First-principles data

compound & space group & system & theory & remark & result \\
\hline
CaBe2Ge2-type SrPd$_{2}$Sb$_{2}$ & - & (100) face, film thickness 6.9 Å & r2SCAN & - & work function 4.00 eV \\
N6 Nb5 Zr1 & R32 & neutral vacant niobium site (site 2 of 2), periodic cell with 48 atoms & vdW-DF3-opt1 & - & density of states within about 0.4 eV of the Fermi level 0.295 states/eV per atom \\
H1 N1 Zr1 & F-43m & (110) face, film thickness 3.5 Å & r2SCAN & - & ionization energy 5.14 eV \\
Ir3 La1 Mg3 Y2 & Amm2 & (010) face, film thickness 12.5 Å & r2SCAN & - & surface energy 1.31 J/m2 \\
Cs2TeCl4Br2 & I4/mmm & (100) surface, 11.3 Å film & PBEsol+D3(BJ) & - & electron affinity 3.80 eV \\
TaPd & P4/nmm & Sc substituting for Ta, 1 in 16 & r2SCAN+SOC & doubtful: it includes the strain energy of another functional's geometry & substitution energy -0.81 eV \\
Ta2PdSe6 & C2/m & As substituting for Se (site 3 of 3), 1 in 30 & SevenNet-l3i5 (machine-learned potential) & doubtful: it includes the strain energy of another functional's geometry & substitution energy 0.92 eV \\
Co2 Ir3 W1 & - & film, in (110) orientation,, ~8 Å thick, indexed on the ordered crystal's axes, outermost Co replaced by Ru & HISS & doubtful & work function 4.69 eV \\
BaMn2PAs & I4mm & (100) surface, 5.7 Å film & r2SCAN & - & work function 3.35 eV \\
Al2 Co5 Ti3 & P4/mmm & (110) face, film thickness 6.2 Å & PBEsol & - & surface energy 2.09 J/m2 \\
MnCu2Ga & Fm-3m & (110) surface, 8.3 Å film & HSE06 & doubtful: it includes the strain energy of another functional's geometry & surface energy 1.15 J/m2 \\
Bi1 F6 Ru1 & R-3 & - & r2SCAN+D3(BJ)-ATM & - & largest spin moment on one atom 0.733 μB \\
Co3 Rh1 & P4/mmm & (110) face, film thickness 7.2 Å & PBEsol & - & net moment 1.49 μB/atom \\
Pb5 Se7 Sn2 & C2/m & (001) face, film thickness 9.5 Å & LDA & - & theoretical smallest direct gap 0.426 eV \\
Al1 Ga5 P6 Si6 & Cm & - & r2SCAN & doubtful & mean electron mass 0.34 m_e \\
Sr2SnGe2 & P4/mbm & neutral Sn vacancy, 30-atom cell, from the pure elements & SOGGA & doubtful: it includes the strain energy of another functional's geometry & defect formation energy 1.75 eV \\